Simulation summary

Compound, Space group, Method, Remark, Share of the equilibrium shape on its main form of face [%]
SnGaMn₆C₂, "P4/mmm, #123", r²SCAN, 69% if the elements aren't told apart, 45
GaTa₃Si, "Pmc2₁, #26", r²SCAN, 49% if the elements aren't told apart, 27.3
Mo₃W₂Nb₄, "P-3m1, #164", r²SCAN, 64% if the elements aren't told apart, 34
Bi₃Te₂S₂, "C2/m, #12", r²SCAN+rVV10, with most of the surface rearranged, 47
Th₄NiS₃, "I4/mmm, #139", r²SCAN+rVV10, 73% if the elements aren't told apart, 49
AlFe₃Y₂, "R-3m, #166", r²SCAN, 65% if the elements aren't told apart, 38
Zr₂Hf₂O, "P4/mmm, #123", r²SCAN+rVV10, 47% if the elements aren't told apart, 30
MoTi₅N₆, "C2/m, #12", r²SCAN, 100% if the elements aren't told apart, 66.5